amorphous indium gallium zinc oxide (In:Ga:Zn = 4:1:1 in atomic ratio) with interstitial oxygen, mean over sites by r2SCAN + transition-state theory (remark: a learned potential made the glass; not checked against measurements; it may sooner change its charge at most sites; a lower hop is often missed) => log₁₀(k/s⁻¹) for the lowest-barrier hop of the excess oxide ion, q = -2, 100 °C 1.4, log₁₀(k/s⁻¹) for the lowest-barrier hop of the excess oxide ion, q = -2, 250 °C 4.8, log₁₀(k/s⁻¹) for the lowest-barrier hop of the excess oxide ion, q = -2, 400 °C 6.7